* MoRhP (space group P-62m, No. 189): r²SCAN nearest neighbours (Rh–P) 2.24 Å, nearest neighbours (Mo–P) 2.40 Å